Relaxed structures from a DFT study of these cases:
- an O vacancy with 2 N in place of 2 O beside it near the interface of amorphous HfO2 on amorphous SiO2
- an O vacancy near the interface of amorphous HfO2 on amorphous SiO2

They can include metastable forms and reference structures, such as a clean host or a free molecule. Learned potentials proposed many of the starting structures, and made any amorphous part.

A periodic cell (Hf40N2O147Si35, charge +3, net moment 1 μB), relaxed in r2SCAN:
224
Lattice="11 0 0 0 11 0 0 0 24.3671" pbc="T T T"
Hf 8.042 7.433 0.009
Si 7.979 2.341 0.23
O 7.066 3.731 0.266
Hf 3.232 10.715 0.288
O 0.721 8.624 0.479
O 1.161 3.272 0.567
Hf 4.319 7.588 0.896
O 7.006 1.225 0.97
O 9.31 2.786 1.085
Hf 10.636 4.676 1.083
O 8.784 5.788 1.154
O 6.233 8.074 1.242
Hf 10.745 10.231 1.268
O 1.512 0.224 1.376
O 8.999 8.669 1.422
Hf 7.257 10.059 1.524
O 3.942 0.821 1.913
O 3.384 9.247 1.947
O 9.069 0.147 2.035
Hf 2.213 2.111 2.055
O 0.538 5.991 2.332
O 4.153 3.278 2.378
O 3.371 6.686 2.455
Hf 5.647 1.899 2.663
Hf 7.774 4.901 2.656
O 0.23 1.734 3.047
O 7.379 2.935 2.989
O 0.168 9.069 2.999
O 5.84 10.771 2.986
Hf 9.251 1.906 3.12
O 9.719 4.209 3.152
O 5.856 5.372 3.345
Hf 1.654 7.653 3.252
O 1.747 3.7 3.35
O 7.599 9.189 3.368
Hf 3.803 4.935 3.501
Hf 9.335 8.219 3.493
Hf 3.729 10.467 3.558
O 8.172 6.502 3.882
O 2.588 1.078 4.001
Hf 0.263 5.062 4.313
O 8.247 0.6 4.472
O 2.794 8.765 4.532
O 5.375 1.687 4.633
O 2.134 6.022 4.599
O 10.886 7.132 4.594
Hf 1.094 2.093 4.95
Hf 6.745 10.125 4.92
O 3.812 3.861 5.241
Hf 6.554 6.221 5.227
O 9.879 2.469 5.256
O 4.715 10.203 5.303
O 0.216 0.28 5.544
O 7.219 4.344 5.523
O 4.488 6.296 5.5
O 6.168 8.212 5.46
O 9.11 8.873 5.459
O 1.187 3.93 5.82
O 9.99 5.29 5.951
Hf 4.189 8.328 6.103
Hf 9.229 0.56 6.215
Hf 4.381 2.187 6.258
Hf 8.781 3.777 6.46
Hf 2.752 5.213 6.475
Hf 9.901 7.327 6.471
O 2.31 1.536 6.667
O 7.402 10.687 6.828
O 7.922 6.596 6.935
O 0.362 8.592 7.153
Hf 1.164 10.63 7.163
O 8.322 1.986 7.302
O 2.756 9.43 7.351
O 5.853 2.82 7.587
O 1.022 5.911 7.642
O 3.311 6.898 7.637
O 4.716 0.621 7.659
O 3.442 3.728 7.779
O 10.345 0.035 7.966
O 5.064 8.778 7.971
Hf 6.711 0.967 8.288
O 5.652 5.717 8.406
O 0.364 3.028 8.458
O 8.97 4.313 8.503
Hf 1.612 7.746 8.528
Hf 2.195 2.413 8.774
Hf 7.719 6.107 8.897
O 2.032 0.361 8.956
O 9.729 6.822 8.957
Hf 3.904 10.302 8.96
Hf 0.016 4.837 9.12
Hf 5.17 3.839 9.232
Hf 4.811 7.359 9.274
O 8.473 1.037 9.641
O 5.998 10.517 9.622
O 6.898 7.738 9.669
O 3.107 8.44 9.744
O 0.38 9.163 9.803
O 3.909 2.243 9.91
Hf 10.184 10.934 9.953
O 6.319 2.262 10.125
O 7.008 4.588 10.141
Hf 8.307 3.03 10.205
N 2.148 4.222 10.219
O 0.958 6.524 10.173
N 3.324 4.91 10.361
Hf 10.326 7.722 10.743
O 9.021 9.422 10.791
O 10.081 4.042 10.864
Hf 6.992 9.386 10.953
O 10.864 1.372 11.083
O 5.084 8.295 11.242
O 3.911 10.608 11.21
Hf 4.726 1.47 11.572
O 8.764 6.68 11.581
Hf 1.963 5.63 11.888
O 6.965 0.11 12.04
Si 4.122 9.268 12.13
O 8.449 2.363 12.257
Hf 10.482 2.764 12.448
O 3.052 2.01 12.457
O 0.477 7.156 12.462
O 2.809 8.681 12.843
O 7.156 8.206 12.882
Si 7.29 1.39 12.987
O 5.907 2.201 13.009
Si 8.284 7.007 13.071
O 0.843 4.37 13.182
O 3.322 6.034 13.268
O 5.111 9.718 13.38
Si 2.184 1.542 13.74
O 0.6 1.83 13.712
O 2.3 10.947 13.85
O 7.739 5.76 13.934
O 9.443 7.771 13.915
Si 0.029 7.503 14.004
Si 6.143 8.705 14.129
Si 2.246 9.411 14.215
O 7.877 0.932 14.412
O 9.659 4.083 14.395
O 5.38 7.349 14.518
O 0.765 8.835 14.487
Si 4.289 6.107 14.557
Si 0.223 4.632 14.718
O 5.03 4.67 14.703
O 0.352 6.225 14.927
O 2.818 2.277 15.009
Si 8.321 4.802 15.121
O 7.159 9.469 15.123
O 3.154 9.158 15.505
Si 7.886 10.867 15.636
O 7.202 3.805 15.712
Si 5.589 3.897 16.025
O 3.502 6.33 15.962
O 0.685 3.908 16.05
O 9.409 10.832 16.191
O 5 2.417 16.328
O 8.944 5.669 16.321
Si 3.445 1.972 16.458
O 7.054 0.332 16.926
O 3.142 0.448 16.861
O 0.408 1.395 16.913
Si 3.458 9.876 16.927
O 5.026 9.822 17.17
Si 0.976 2.882 17.295
O 5.116 4.775 17.32
Si 4.261 6.164 17.396
Si 10.103 0.592 17.466
O 2.579 2.868 17.501
O 5.383 7.302 17.621
Si 8.955 5.739 17.95
Si 6.281 10.379 17.971
O 2.669 9.072 18.064
O 9.205 1.731 18.226
O 10.282 6.517 18.419
O 7.106 9.063 18.445
O 7.701 6.533 18.485
O 8.803 4.266 18.564
O 3.175 6.438 18.563
O 10.411 10.493 18.609
O 0.24 3.339 18.661
Si 6.535 7.569 18.718
Si 9.692 3.034 19.075
Si 2.678 7.883 19.165
O 5.952 0.234 19.291
O 1.193 7.729 19.691
Si 10.686 7.227 19.815
Si 9.842 10.145 20.092
O 6.001 7.314 20.224
O 9.791 8.532 20.196
O 3.629 8.352 20.402
O 8.37 10.754 20.371
Si 6.918 0.436 20.569
O 9.514 2.853 20.685
O 7.059 2.02 20.816
O 10.525 6.13 21.011
Si 4.753 7.524 21.227
O 10.847 10.831 21.173
Si 8.204 2.798 21.64
O 4.044 6.154 21.72
O 6.18 10.79 21.849
O 7.697 4.268 22.084
O 1.056 7.514 22.512
O 5.359 8.368 22.498
Si 0.375 0.303 22.611
O 0.939 1.842 22.595
Si 10.705 6.559 22.564
O 2.573 4.06 22.783
O 5.165 4.107 22.885
Si 3.859 5.074 22.926
O 9.435 7.417 23.043
Si 6.063 9.735 23.031
O 1.688 10.277 22.973
O 8.404 2.007 23.068
Si 6.645 4.601 23.275
Si 1.913 2.772 23.514
Si 1.569 8.654 23.493
O 10.885 5.35 23.633
O 6.707 6.145 23.653
O 10.375 0 23.82
O 7.479 9.427 23.79
O 3.14 8.616 23.901
O 2.994 1.76 24.197
O 3.852 5.911 24.308
O 5.196 10.335 24.279

A periodic cell (Hf40N2O147Si35, charge +1, net moment 1 μB), relaxed in r2SCAN:
224
Lattice="11 0 0 0 11 0 0 0 24.3671" pbc="T T T"
O 6.998 3.699 0.078
Hf 8.014 7.373 0.103
Si 7.955 2.383 0.168
Hf 3.251 10.788 0.221
O 0.707 8.713 0.465
O 1.143 3.279 0.55
O 6.998 1.274 0.947
Hf 4.308 7.643 0.866
O 9.284 2.818 1.04
Hf 10.584 4.67 1.129
O 6.226 8.041 1.204
O 1.554 0.284 1.256
Hf 10.759 10.344 1.257
O 8.698 5.855 1.448
O 9.019 8.732 1.379
Hf 7.249 10.105 1.474
O 3.95 0.906 1.854
O 3.35 9.286 1.904
O 9.028 0.171 1.969
Hf 2.194 2.13 2.042
O 0.64 5.937 2.27
O 4.206 3.407 2.464
O 3.459 6.741 2.461
Hf 5.66 1.98 2.653
O 0.212 9.162 2.943
O 5.812 10.803 2.921
O 0.2 1.579 2.953
O 7.376 3.05 2.971
Hf 9.249 1.935 3.071
O 9.823 4.175 3.2
Hf 7.894 5.021 3.176
Hf 1.675 7.705 3.208
O 7.546 9.175 3.297
O 1.623 3.575 3.377
Hf 9.35 8.323 3.403
Hf 3.722 10.492 3.503
Hf 4.011 5.094 3.613
O 5.977 5.533 3.628
O 2.555 1.053 3.913
Hf 0.404 5.057 4.295
O 8.363 6.699 4.296
O 8.187 0.645 4.351
O 10.956 7.176 4.413
O 2.759 8.805 4.518
O 5.378 1.699 4.606
O 2.217 6.037 4.58
Hf 6.689 10.152 4.834
Hf 1.127 2.061 4.947
O 9.997 2.398 5.172
O 4.69 10.218 5.24
O 3.923 3.916 5.287
O 9.271 9.142 5.303
O 7.635 4.468 5.444
O 6.175 8.226 5.463
O 0.284 0.245 5.618
O 4.486 6.358 5.564
Hf 6.572 6.263 5.715
O 1.303 3.921 5.796
O 10.192 5.355 5.981
Hf 9.221 0.421 6.06
Hf 4.176 8.407 6.146
Hf 9.891 7.384 6.216
Hf 4.47 2.212 6.289
Hf 9.092 3.707 6.54
Hf 2.811 5.226 6.52
O 2.447 1.609 6.6
O 7.324 10.722 6.695
O 8.112 6.867 7.048
O 0.485 8.265 7.088
O 8.432 1.907 7.174
Hf 0.894 10.301 7.21
O 2.762 9.611 7.503
O 4.899 0.604 7.557
O 5.957 2.91 7.551
O 3.379 6.97 7.622
O 1.242 5.73 7.825
O 9.883 10.435 7.776
O 3.469 3.76 7.874
O 5.152 8.817 7.904
O 5.947 5.804 7.99
O 0.154 3.138 8.06
Hf 6.819 1.018 8.197
Hf 1.941 2.324 8.502
O 8.948 4.383 8.46
Hf 1.731 7.632 8.644
O 0.927 0.568 8.763
Hf 7.882 6.132 8.956
Hf 4.125 10.395 9.02
Hf 5.173 4.056 9.129
Hf 10.991 4.778 9.146
O 9.908 6.669 9.18
Hf 4.96 7.418 9.291
O 3.385 1.298 9.518
O 6.186 10.527 9.562
O 8.442 1.208 9.662
O 0.481 9.051 9.699
O 6.96 7.698 9.75
O 3.26 8.452 9.754
Hf 10.16 10.865 9.781
O 5.875 2.396 10.143
O 6.958 4.683 10.122
O 1.186 6.384 10.263
N 1.793 3.608 10.379
Hf 8.097 3.013 10.562
O 9.14 9.312 10.724
O 10.028 3.763 10.819
N 3.288 3.897 10.789
Hf 10.491 7.681 10.865
Hf 7.11 9.419 10.985
O 10.784 0.958 11.27
O 5.17 8.431 11.286
O 4.054 10.735 11.266
Hf 4.124 1.86 11.392
O 8.899 6.609 11.622
Hf 0.447 2.681 11.831
Hf 2.2 5.45 11.836
Si 4.241 9.429 12.209
O 7.274 10.954 12.171
O 7.873 2.504 12.397
O 2.346 1.772 12.487
O 0.652 7.093 12.505
O 5.417 1.735 12.873
O 7.295 8.182 12.905
O 2.843 8.987 12.888
Si 6.973 1.291 13.029
O 1.011 4.388 13.056
Si 8.4 6.964 13.106
O 3.472 6.15 13.18
O 5.24 9.732 13.475
O 0.38 2.307 13.946
O 9.606 7.663 13.937
Si 1.743 1.403 13.98
O 7.76 5.76 13.953
Si 0.164 7.205 14.07
Si 6.279 8.69 14.138
O 1.38 10.846 14.053
Si 2.115 9.431 14.285
O 9.57 3.999 14.508
Si 4.373 6.16 14.523
O 5.505 7.342 14.537
O 7.424 1.002 14.561
Si 0.199 4.194 14.596
O 5 4.664 14.67
O 1.006 8.381 14.755
O 0.331 5.844 14.865
O 2.814 1.849 15.061
Si 8.341 4.823 15.163
O 7.257 9.422 15.188
O 3.21 9.559 15.446
Si 7.793 10.906 15.675
O 7.177 3.875 15.774
O 3.581 6.434 15.922
Si 5.573 3.893 15.993
O 0.705 3.754 16.072
O 9.364 10.983 16.1
O 5.023 2.388 16.218
O 8.845 5.791 16.363
Si 3.518 1.892 16.518
O 0.506 1.273 16.983
Si 3.5 9.898 16.99
O 7.04 0.208 17.066
O 3.377 0.474 17.242
Si 1.039 2.797 17.318
O 4.987 4.682 17.294
O 5.036 9.588 17.276
Si 10.104 0.567 17.431
Si 4.29 6.146 17.365
O 2.647 2.867 17.468
O 5.549 7.112 17.636
Si 9.019 5.745 17.967
O 2.574 9.019 17.962
Si 6.275 10.215 18.064
O 9.259 1.711 18.227
O 10.355 6.525 18.429
O 8.952 4.229 18.476
O 3.206 6.46 18.52
O 10.315 10.405 18.539
O 7.142 8.935 18.553
O 0.348 3.232 18.717
O 7.822 6.438 18.747
Si 6.599 7.431 18.811
Si 9.777 3.001 19.068
Si 2.676 7.888 19.117
O 5.901 0.075 19.375
Si 10.719 7.212 19.847
O 1.241 7.69 19.753
Si 9.831 10.129 20.068
O 9.843 8.525 20.237
O 5.959 7.196 20.275
O 3.678 8.431 20.287
O 8.353 10.698 20.389
Si 6.912 0.397 20.59
O 7.081 1.989 20.733
O 9.539 2.843 20.667
O 10.51 6.13 21.049
O 10.841 10.891 21.099
Si 4.699 7.564 21.204
Si 8.203 2.785 21.581
O 3.87 6.271 21.708
O 7.656 4.259 21.945
O 6.205 10.858 21.934
O 5.321 8.419 22.453
Si 0.363 0.342 22.555
O 0.926 1.883 22.553
Si 10.646 6.58 22.606
O 1.013 7.517 22.557
O 5.112 4.216 22.722
O 2.51 4.133 22.774
Si 3.796 5.149 22.889
O 1.672 10.307 22.896
O 8.416 2.011 23.013
Si 6.077 9.728 23.045
Si 6.617 4.617 23.143
O 9.385 7.437 23.089
Si 1.892 2.812 23.486
Si 1.542 8.704 23.477
O 6.753 6.149 23.55
O 10.765 5.359 23.675
O 10.374 0.04 23.77
O 7.482 9.388 23.785
O 3.121 8.674 23.856
O 3.025 1.812 24.091
O 3.857 5.958 24.283
O 5.226 10.305 24.32

A periodic cell (Hf40N2O147Si35, charge +2, net moment 2 μB), relaxed in r2SCAN:
224
Lattice="11 0 0 0 11 0 0 0 24.3671" pbc="T T T"
O 6.993 3.692 0.075
Hf 7.985 7.387 0.07
Si 7.965 2.381 0.15
Hf 3.217 10.755 0.266
O 0.715 8.652 0.467
O 1.125 3.3 0.574
O 7.02 1.255 0.933
Hf 4.288 7.601 0.911
O 9.282 2.828 1.039
Hf 10.572 4.696 1.114
O 6.202 8.05 1.221
Hf 10.745 10.27 1.227
O 1.506 0.266 1.323
O 8.673 5.824 1.358
O 9.001 8.715 1.389
Hf 7.258 10.106 1.48
O 3.922 0.868 1.885
O 3.318 9.257 1.941
O 9.072 0.174 1.986
Hf 2.202 2.15 2.05
O 0.582 5.975 2.304
O 4.194 3.343 2.429
O 3.404 6.709 2.498
Hf 5.655 1.94 2.651
O 5.794 10.791 2.922
O 0.241 1.745 2.999
O 7.367 3.009 2.951
Hf 7.822 4.991 3.031
O 0.19 9.137 2.96
Hf 9.257 1.952 3.057
O 9.779 4.208 3.189
Hf 1.661 7.706 3.249
O 7.555 9.205 3.311
O 1.771 3.698 3.38
Hf 9.332 8.305 3.428
O 5.885 5.464 3.546
Hf 3.684 10.489 3.531
Hf 3.867 4.991 3.588
O 2.569 1.091 3.964
O 8.241 6.665 4.154
O 8.172 0.656 4.344
Hf 0.349 5.087 4.307
O 10.901 7.178 4.481
O 5.379 1.688 4.621
O 2.169 6.06 4.637
O 2.733 8.815 4.566
Hf 6.669 10.179 4.824
Hf 1.113 2.104 4.952
O 9.96 2.43 5.174
O 3.897 3.905 5.335
O 9.228 9.089 5.345
O 4.666 10.232 5.262
O 7.524 4.444 5.41
O 6.147 8.262 5.443
O 0.255 0.279 5.545
Hf 6.542 6.28 5.505
O 4.472 6.368 5.593
O 1.259 3.942 5.807
Hf 9.212 0.457 6.043
O 10.113 5.357 5.971
Hf 4.183 8.409 6.177
Hf 4.428 2.169 6.291
Hf 9.874 7.391 6.307
Hf 8.985 3.73 6.492
Hf 2.782 5.232 6.545
O 2.394 1.592 6.662
O 7.325 10.702 6.703
O 8.009 6.807 6.974
O 0.471 8.361 7.085
Hf 0.941 10.392 7.142
O 8.401 1.911 7.165
O 2.76 9.598 7.478
O 4.864 0.57 7.566
O 5.934 2.836 7.579
O 3.356 6.945 7.685
O 9.929 10.519 7.748
O 1.168 5.789 7.788
O 3.437 3.759 7.94
O 5.11 8.787 7.987
O 0.162 3.136 8.093
O 5.83 5.784 8.146
Hf 6.814 0.968 8.176
O 8.935 4.409 8.418
Hf 1.927 2.351 8.594
Hf 1.684 7.693 8.617
O 1.004 0.543 8.766
Hf 7.823 6.145 8.908
Hf 4.076 10.365 9.008
Hf 5.232 4.044 9.12
Hf 10.924 4.808 9.101
O 9.828 6.777 9.052
Hf 4.853 7.331 9.361
O 3.415 1.359 9.614
O 6.117 10.561 9.622
O 8.385 1.224 9.659
O 6.9 7.688 9.73
O 0.442 9.105 9.723
Hf 10.181 10.885 9.743
O 3.192 8.5 9.767
O 7.005 4.647 10.107
O 1.054 6.486 10.218
O 5.789 2.471 10.328
N 3.849 5.381 10.346
N 1.552 3.805 10.413
Hf 8.116 2.999 10.619
O 9.089 9.343 10.655
Hf 10.411 7.715 10.794
O 9.971 3.838 10.869
Hf 7.081 9.387 10.973
O 10.833 1.082 11.127
O 5.152 8.331 11.281
O 4.013 10.619 11.329
Hf 4.282 1.604 11.491
O 8.853 6.604 11.559
Hf 2.084 5.612 11.814
Hf 0.404 2.744 11.926
Si 4.235 9.278 12.226
O 7.327 10.882 12.202
O 2.53 2.095 12.408
O 7.93 2.443 12.454
O 0.613 7.114 12.49
O 7.236 8.131 12.879
O 2.876 8.716 12.876
O 5.501 1.574 13.011
Si 8.352 6.928 13.047
Si 7.081 1.202 13.098
O 0.965 4.459 13.197
O 3.432 6.012 13.209
O 5.214 9.651 13.483
O 0.435 1.976 13.792
Si 1.964 1.522 13.881
O 7.751 5.716 13.907
O 9.532 7.686 13.866
O 2.127 10.939 13.877
Si 0.113 7.418 14.031
Si 6.258 8.612 14.155
Si 2.253 9.395 14.234
Si 4.362 6.057 14.533
O 5.482 7.258 14.528
O 0.812 8.761 14.541
O 7.559 0.916 14.608
O 9.685 4.172 14.585
Si 0.258 4.579 14.72
O 5.041 4.587 14.688
O 2.878 2.188 14.993
O 0.417 6.178 14.992
Si 8.338 4.865 15.178
O 7.248 9.338 15.199
O 3.222 9.182 15.483
Si 7.85 10.794 15.716
O 7.231 3.846 15.774
O 3.57 6.318 15.931
O 0.823 3.861 16.032
Si 5.623 3.85 16.028
O 9.418 10.856 16.142
O 5.077 2.344 16.287
O 8.758 5.892 16.359
Si 3.528 1.914 16.451
O 3.25 0.402 16.883
O 0.479 1.344 16.89
Si 3.477 9.821 16.944
O 7.092 0.131 17.09
Si 1.058 2.834 17.272
O 5.05 4.666 17.32
O 5.009 9.64 17.32
Si 10.14 0.572 17.418
Si 4.299 6.11 17.377
O 2.662 2.801 17.494
O 5.528 7.124 17.627
Si 8.969 5.774 17.963
O 2.559 9.04 18.002
Si 6.268 10.213 18.109
O 9.265 1.711 18.193
O 8.936 4.231 18.383
O 10.31 6.547 18.412
O 3.207 6.451 18.52
O 7.085 8.919 18.637
O 10.414 10.459 18.562
O 0.336 3.278 18.65
O 7.779 6.419 18.789
Si 6.549 7.407 18.843
Si 9.767 3.022 19.011
Si 2.666 7.875 19.124
O 5.911 0.122 19.386
O 1.226 7.655 19.737
Si 10.694 7.222 19.832
Si 9.864 10.157 20.062
O 9.841 8.551 20.214
O 5.892 7.121 20.287
O 3.648 8.418 20.308
O 8.387 10.747 20.355
Si 6.941 0.431 20.59
O 9.541 2.895 20.617
O 7.096 2.024 20.734
O 10.472 6.142 21.034
O 10.874 10.883 21.116
Si 4.666 7.556 21.231
Si 8.227 2.821 21.565
O 3.829 6.287 21.777
O 6.253 10.883 21.939
O 7.672 4.286 21.952
O 5.323 8.448 22.433
O 1.001 7.526 22.524
Si 0.373 0.327 22.574
O 0.922 1.87 22.587
Si 10.633 6.589 22.587
O 5.111 4.21 22.712
O 2.511 4.113 22.801
Si 3.793 5.132 22.922
O 1.684 10.294 22.942
O 8.452 2.04 22.997
Si 6.058 9.757 23.042
Si 6.612 4.617 23.139
O 9.375 7.447 23.081
Si 1.876 2.809 23.519
Si 1.554 8.671 23.479
O 6.72 6.152 23.552
O 10.776 5.376 23.662
O 10.36 0.003 23.764
O 7.455 9.401 23.803
O 3.127 8.627 23.884
O 2.984 1.806 24.171
O 3.869 5.904 24.34
O 5.188 10.34 24.298

A periodic cell (Hf40N2O147Si35, charge +2), relaxed in r2SCAN:
224
Lattice="11 0 0 0 11 0 0 0 24.3671" pbc="T T T"
Hf 8.007 7.375 0.092
Si 7.981 2.312 0.21
O 7.026 3.65 0.183
Hf 3.224 10.707 0.283
O 0.722 8.603 0.508
O 1.139 3.273 0.578
Hf 4.303 7.574 0.898
O 7.02 1.182 0.954
O 9.305 2.761 1.079
Hf 10.579 4.653 1.121
O 8.704 5.737 1.264
O 6.214 8.055 1.262
Hf 10.74 10.214 1.285
O 1.498 0.216 1.362
O 8.989 8.649 1.47
Hf 7.27 10.051 1.546
O 3.928 0.815 1.9
O 3.379 9.243 1.932
O 9.073 0.132 2.05
Hf 2.196 2.1 2.059
O 0.514 5.97 2.349
O 4.151 3.276 2.378
O 3.351 6.677 2.443
Hf 5.637 1.888 2.655
O 7.365 2.915 2.95
Hf 7.77 4.905 2.875
O 0.226 1.713 3.041
O 0.177 9.079 3.022
O 5.819 10.766 2.976
Hf 9.254 1.901 3.125
O 9.737 4.17 3.194
Hf 1.643 7.644 3.262
O 1.739 3.678 3.367
O 5.832 5.421 3.386
O 7.598 9.226 3.414
Hf 3.81 4.931 3.501
Hf 9.339 8.267 3.568
Hf 3.708 10.455 3.555
O 2.574 1.065 3.978
O 8.179 6.588 3.975
Hf 0.278 5.056 4.336
O 8.24 0.618 4.474
O 2.796 8.751 4.525
O 5.383 1.683 4.631
O 2.154 6.012 4.595
O 10.909 7.133 4.62
Hf 6.703 10.184 4.93
Hf 1.097 2.092 4.96
O 3.845 3.886 5.24
O 9.91 2.459 5.267
O 7.37 4.381 5.291
Hf 6.552 6.275 5.322
O 4.679 10.224 5.311
O 0.231 0.274 5.548
O 6.167 8.255 5.469
O 9.17 8.914 5.525
O 4.497 6.325 5.562
O 1.214 3.933 5.832
O 10.005 5.274 5.967
Hf 4.185 8.348 6.144
Hf 9.24 0.513 6.211
Hf 4.39 2.2 6.277
Hf 8.788 3.766 6.451
Hf 2.759 5.227 6.484
Hf 9.947 7.312 6.519
O 2.328 1.537 6.641
O 7.384 10.687 6.83
O 7.928 6.588 6.933
O 8.319 1.963 7.248
O 0.367 8.639 7.168
Hf 1.192 10.683 7.189
O 2.763 9.458 7.35
O 5.874 2.855 7.572
O 0.967 5.981 7.586
O 3.274 6.912 7.643
O 4.733 0.637 7.661
O 3.458 3.722 7.753
O 10.353 0.065 7.974
O 5.038 8.732 8.016
Hf 6.721 1.012 8.284
O 5.681 5.727 8.336
O 0.346 3.024 8.427
O 8.899 4.302 8.497
Hf 1.601 7.785 8.532
Hf 2.199 2.478 8.821
Hf 7.707 6.117 8.914
O 9.717 6.854 8.935
O 2.068 0.398 8.964
Hf 3.93 10.295 8.967
Hf 0.097 4.847 9.114
Hf 5.137 3.901 9.262
Hf 4.724 7.27 9.332
O 8.482 1.105 9.632
O 6.016 10.532 9.607
O 6.851 7.714 9.702
O 3.084 8.48 9.754
O 0.364 9.202 9.816
O 3.92 2.279 9.928
Hf 10.168 10.959 9.952
O 6.317 2.297 10.123
N 2.085 4.284 10.093
O 0.953 6.576 10.149
Hf 8.289 3.09 10.207
O 6.968 4.643 10.188
N 3.435 5.084 10.271
Hf 10.326 7.738 10.735
O 10.08 4.06 10.844
O 8.993 9.437 10.77
Hf 6.97 9.377 10.932
O 10.905 1.371 11.077
O 3.941 10.625 11.221
O 5.057 8.288 11.258
Hf 4.753 1.494 11.57
O 8.764 6.68 11.561
Hf 2.048 5.605 11.78
O 6.953 0.12 12.029
Si 4.122 9.283 12.141
O 8.477 2.358 12.263
Hf 10.509 2.776 12.414
O 0.493 7.158 12.432
O 3.075 2.008 12.47
O 2.805 8.701 12.85
O 7.159 8.202 12.874
Si 7.308 1.389 12.979
O 5.935 2.219 13.015
O 0.864 4.376 13.145
Si 8.291 7.005 13.053
O 3.343 6.034 13.24
O 5.115 9.714 13.396
Si 2.19 1.551 13.74
O 0.609 1.85 13.71
O 7.749 5.762 13.924
O 9.457 7.766 13.889
O 2.288 10.956 13.874
Si 0.047 7.493 13.967
Si 6.149 8.692 14.123
Si 2.237 9.417 14.22
O 7.88 0.909 14.407
O 9.676 4.094 14.385
Si 4.294 6.096 14.532
O 5.391 7.336 14.518
O 0.76 8.83 14.482
Si 0.252 4.633 14.675
O 5.037 4.66 14.691
O 0.364 6.224 14.907
O 2.826 2.277 15.015
Si 8.339 4.806 15.109
O 7.166 9.445 15.128
O 3.142 9.159 15.514
Si 7.886 10.848 15.631
O 7.217 3.808 15.701
O 3.509 6.319 15.943
O 0.706 3.91 16.019
Si 5.602 3.892 16.009
O 9.408 10.812 16.194
O 5.012 2.412 16.327
O 8.943 5.677 16.32
Si 3.455 1.971 16.46
O 7.046 0.308 16.921
O 3.154 0.45 16.875
O 0.41 1.396 16.888
Si 3.445 9.872 16.936
O 5.01 9.799 17.197
Si 0.981 2.886 17.264
O 5.123 4.766 17.307
Si 4.271 6.157 17.373
Si 10.115 0.584 17.452
O 2.581 2.867 17.498
O 5.402 7.285 17.601
Si 8.957 5.728 17.948
Si 6.277 10.361 17.974
O 2.638 9.07 18.066
O 9.209 1.717 18.209
O 10.288 6.488 18.438
O 8.794 4.248 18.543
O 3.187 6.439 18.542
O 7.714 6.525 18.503
O 7.105 9.046 18.45
O 0.235 3.34 18.628
O 10.446 10.497 18.602
Si 6.535 7.551 18.717
Si 9.693 3.024 19.053
Si 2.676 7.872 19.159
O 5.958 0.218 19.295
O 1.205 7.675 19.713
Si 10.687 7.203 19.834
Si 9.865 10.141 20.08
O 5.983 7.285 20.214
O 9.812 8.53 20.185
O 8.389 10.744 20.337
O 3.634 8.359 20.384
Si 6.937 0.412 20.565
O 9.525 2.839 20.661
O 7.074 1.995 20.812
O 10.481 6.13 21.043
Si 4.74 7.517 21.222
O 10.852 10.828 21.174
Si 8.222 2.779 21.629
O 3.996 6.164 21.711
O 6.226 10.751 21.847
O 7.696 4.248 22.047
O 1.007 7.503 22.538
O 5.358 8.349 22.49
Si 0.359 0.288 22.626
O 0.913 1.83 22.615
Si 10.648 6.555 22.602
O 2.546 4.057 22.787
O 5.146 4.112 22.816
Si 3.839 5.069 22.912
O 8.447 1.984 23.049
Si 6.072 9.707 23.038
O 1.672 10.258 22.982
O 9.385 7.411 23.095
Si 6.633 4.568 23.238
Si 1.888 2.772 23.528
Si 1.551 8.635 23.511
O 6.711 6.107 23.642
O 10.814 5.339 23.667
O 7.465 9.387 23.826
O 10.356 10.961 23.824
O 3.127 8.592 23.892
O 2.977 1.76 24.195
O 5.172 10.329 24.245
O 3.856 5.893 24.299
